compound  space group  functional  remark  energy of mixing from KSnS3 and KSnSe3 in the P-1 structure [meV/atom]
KSSe2Sn  P-1  PBEsol  doubtful: the cell and its end members may not have kept one structure  11.50
K2SSe5Sn2  P1  HSE06  doubtful: it includes the strain energy of another functional's geometry  8.313